When Nb3CN2 in #38 is calculated with PBEsol, the formation energy from the elements is -0.99 eV/atom.
When Ta6C2N in #149 (-0.75% biaxial strain in the (0001) plane) is calculated with PBE, the D(E) averaged from about 0.2 eV below to about 0.2 eV above EF is 0.305 states/eV per atom, the E_strained − E_unstrained is 2.315 meV per atom and the mean in-plane stress σ∥ (positive = tensile) is -3.752 GPa.
When FeSi-type RuGe (+1% biaxial strain in the (111) plane) is calculated with PBE, the E_strained − E_unstrained is 2.828 meV per atom and the mean in-plane stress σ∥ (positive = tensile) is 3.456 GPa.
When HfSiC2 in #186 is calculated with PBE0, the calculated bandgap is 2.47 eV.